{"formula": "NiPd3Al4", "sg": "P4/mmm, tetragonal", "xc": "r2SCAN meta-GGA", "reflectance dip wavelength [nm]": 510, "reflectance R(λ_dip) [%]": 27}
{"formula": "Na2Mn3O7", "sg": "P-1, triclinic", "xc": "r2SCAN+U", "VBM offset between the two spin channels [eV]": 0.57, "spin splitting between the conduction band edges [eV]": 0.48}
{"formula": "PdPt5Zn6", "sg": "P2/m, monoclinic", "xc": "r2SCAN meta-GGA", "width of the hyperbolic frequency range [eV]": 0.00, "interband ε2 averaged over 800–2500 nm": 15}
{"formula": "Cs4(O2)3", "sg": "P1, triclinic", "xc": "r2SCAN meta-GGA", "magnetization M [Bohr magnetons per atom]": 0.10}